Computed values

Task: estimate the SCAN result for a neutral Mo-on-Nb antisite defect (Mo(Nb)) in rhombohedral Al10MoNb in R-3 (48 atoms per supercell).
Answer: density of states within about 0.4 eV of the Fermi level 0.207 states/eV per atom

Task: estimate the RPBE result for a free-standing 2D crystal of Hf2Nb2S10Zr.
Answer: density of states within about 0.4 eV of the Fermi level 0.303 states/eV per atom

Q: What does r2SCAN give for InAlNSb in P3m1?
A: The density of states within about 0.4 eV of the Fermi level is 0.186 states/eV per atom.

Task: estimate the vdW-DF result for Cr incorporated on the Mo sublattice (Cr(Mo)) in trigonal HfMoSe3Te in P3m1 (1 of 4 replaced) (remark: doubtful).
Answer: density of states within about 0.4 eV of the Fermi level 0.462 states/eV per atom

Task: estimate the r2SCAN result for a neutral Cs vacancy in CsO2 in I4/mmm (under -2% of biaxial strain in the (001) plane, 24-atom cell).
Answer: density of states within about 0.4 eV of the Fermi level 1.567 states/eV per atom

Q: What does PBEsol give for trigonal C4Si2TaTi in P3m1 (remark: doubtful: the average over energy may be far from the value at the Fermi level itself, and can even change the other way)?
A: The density of states within about 0.4 eV of the Fermi level is 0.227 states/eV per atom.

Q: What does TPSS give for N substituting for O in Sr2RuFeO6 in Fm-3m (16.7% N) (remark: not the ground state)?
A: The density of states within about 0.4 eV of the Fermi level is 0.408 states/eV per atom, the spin polarisation near the Fermi level is -21.78 %, the net spin moment of the cell is 3.138 μB and the largest spin moment on one atom is 2.603 μB.

Q: What does r2SCAN give for tetragonal CuO2Sn in P4mm (remark: doubtful)?
A: The density of states within about 0.4 eV of the Fermi level is 0.371 states/eV per atom.

Task: estimate the AM05 result for ZrCo3B2 in P6/mmm.
Answer: density of states within about 0.4 eV of the Fermi level 0.567 states/eV per atom

Q: What does r2SCAN give for a neutral Sn vacancy (V(Sn)) (site 5 of 5) in monoclinic ordered Sn2.5Ge0.5C2 in Cm (30 atoms per supercell)?
A: The density of states within about 0.4 eV of the Fermi level is 0.253 states/eV per atom.

Q: What does PBE give for PtTl2 in I4/mcm?
A: The density of states within about 0.4 eV of the Fermi level is 0.435 states/eV per atom.

Q: What does PBE give for a neutral Si vacancy (V(Si)) in tetragonal PdPtSi in I-4m2 (24 atoms per supercell)?
A: The density of states within about 0.4 eV of the Fermi level is 0.271 states/eV per atom.

Q: What does r2SCAN give for a neutral N vacancy (V(N)) (next to 2 Ti and 4 Zr) in monoclinic ordered Zr0.4Ti0.6N in C2/m (30 atoms per supercell)?
A: The density of states within about 0.4 eV of the Fermi level is 0.418 states/eV per atom.

Task: estimate the PBEsol result for orthorhombic AgCuMg2Ni2Y4 in Amm2.
Answer: density of states within about 0.4 eV of the Fermi level 0.765 states/eV per atom and energy of mixing from MgY2NiAg and MgY2NiCu in the Cmmm structure 2.905 meV/atom

Q: What does r2SCAN give for Ge incorporated on the P sublattice (Ge(P)) in trigonal B3N2P in P3m1 (1 of 4 replaced)?
A: The density of states within about 0.4 eV of the Fermi level is 0.061 states/eV per atom.

Q: What does LDA give for TiHf2NbO8 in C2/m?
A: The density of states within about 0.4 eV of the Fermi level is 0.344 states/eV per atom.

Task: estimate the PBEsol result for a neutral C-on-N antisite (site 2 of 3) in Nb2Mo2CN3 in P3m1 (32-atom cell).
Answer: density of states within about 0.4 eV of the Fermi level 0.277 states/eV per atom

Q: What does PBE give for L21 MnNi2Sb?
A: The density of states within about 0.4 eV of the Fermi level is 0.567 states/eV per atom, the spin polarisation near the Fermi level is -10.13 % and the largest spin moment on one atom is 3.512 μB.

Task: estimate the PBEsol result for body-centered cubic lead.
Answer: density of states within about 0.4 eV of the Fermi level 0.539 states/eV per atom

Q: What does BLYP give for N incorporated on the O sublattice (N(O)) (next to 2 Nb) in tetragonal barium iron niobate in P4/mmm (doped with 8.33% nitrogen)?
A: The density of states within about 0.4 eV of the Fermi level is 0.215 states/eV per atom, the spin polarisation near the Fermi level is -31.91 %, the net spin moment of the cell is 7.356 μB and the largest spin moment on one atom is 2.946 μB.

Task: estimate the PBE result for a neutral As vacancy (site 4 of 4) in In5NAs4 in Cm (30-atom cell).
Answer: density of states within about 0.4 eV of the Fermi level 0.144 states/eV per atom

Task: estimate the WC result for hexagonal CN2Nb3 in P-6m2.
Answer: density of states within about 0.4 eV of the Fermi level 0.388 states/eV per atom

Q: What does PBE give for Hf3ZrC3N in Pmmm?
A: The density of states within about 0.4 eV of the Fermi level is 0.198 states/eV per atom.

Q: What does PBE give for OsSe2 in Pa-3 (remark: doubtful)?
A: The density of states within about 0.4 eV of the Fermi level is 0.080 states/eV per atom.